DFT results

DFT-PBEsol gives a neutral vacancy on the carbon sublattice (V$_{C}$) in tetragonal ScCo$_{2}$NiC (scandium cobalt nickel carbide) (space group P4/mmm) (30-atom supercell, referenced to the pure elements) a defect formation energy of -0.4 eV. DFT-PBEsol predicts that a neutral zinc-on-rhodium antisite (Zn$_{Rh}$) (site 1 of 2) in tetragonal intermetallic Rh$_{3}$Zn (space group I4/mmm) (32-atom simulation cell, Zn-rich chemical potentials) has a defect formation energy of -0.1 eV. DFT-r2SCAN gives a neutral vacancy on the magnesium sublattice (V$_{Mg}$) (site 2 of 2) in tetragonal Mg$_{2}$CdZnO$_{4}$ (magnesium cadmium zinc oxide) (space group P4/mmm) (32-atom supercell, referenced to the pure elements) a defect formation energy of 7.5 eV. DFT-HSE06 gives a neutral vacancy on the tellurium sublattice (V$_{Te}$) (5-fold site) in monoclinic Sc$_{4}$SbTe$_{4}$ (space group C2/m) (27-atom supercell, referenced to the pure elements) (remark: doubtful: it includes the strain energy of another functional's geometry) a defect formation energy of 4.0 eV.